Simulation summary

According to PET-OMat-S (machine-learned potential), orthorhombic GeNi (001) in Pnma, no. 62 (11.5 Å thick layer) has a surface energy σ of 1.24 J/m2.

Experimentally, O5Ta2 (phase not stated) has an electron affinity of 3.3 eV. According to DFT (PBEsol), O₅Ta₂ (010) in Pmmn, no. 59 (13.0 Å thick layer) has an electron affinity of 4.75 eV.

At the PET-OMat-S (machine-learned potential) level, a neutral silicon monovacancy (next to 3 C) in C₄GeSi₅ in Cm, no. 8 (30-atom cell, chemical potentials of the pure elements) shows an E_form of 0.81 eV.

At the LAK level, GeSnTe₂ (010) in Cm, no. 8 (6.4 Å thick layer) (remark: doubtful: it includes the strain energy of another functional's geometry) shows a surface energy σ of 0.23 J/m2.

According to DFT (LDA), C40 Si₂V (0001) in P6₄22, no. 181 (8.5 Å thick layer) has a total magnetic moment per atom of 0.14 μ_B/atom.

According to DFT (PBEsol), a neutral interstitial argon atom in BC8 Ge (simulation box of 32 atoms) has a density of electronic states g(E) within roughly 0.4 eV on either side of the Fermi level of 0.273 states/eV per atom.

According to rev-vdW-DF2, a neutral sulfur-on-tellurium antisite (site 4 of 6) in Mo₄SSeTe₆ in P3m1, no. 156 (simulation box of 36 atoms) has a calculated electronic gap between occupied and empty levels of 0.000 eV.

According to DFT (PBEsol), CoMo₃Ru₃ (112̄0) in R3m, no. 160 (6.7 Å thick layer) has a total magnetic moment per atom of 0.13 μ_B/atom.

According to DFT (PBE), AlGaP₂ (112̄0) in R3m, no. 160 (7.7 Å thick layer) has an E_vac − E_VBM of 5.70 eV.

As measured, GaInO3 (C2/m) has a band gap of 3.3 eV (β-Ga2O3 type, approximate). At the r2SCAN0 level, monoclinic GaInO₃ in C2/m, no. 12 shows a calculated widest gap in the density of states around EF of 4.576 eV and a calculated electronic gap between occupied and empty levels of 4.576 eV.

At the AM05 level, Hf2Zr2C3N in R-3m shows a density of electronic states g(E) within roughly 0.4 eV on either side of the Fermi level of 0.151 states/eV per atom.

According to mBJ, substitutional carbon on the nitrogen site (site 6 of 6) in AlGa₂In₃N₆ in Cm, no. 8 (x_C = 16.7%) has a calculated widest gap in the density of states around EF of 1.194 eV and a calculated electronic gap between occupied and empty levels of 0.000 eV.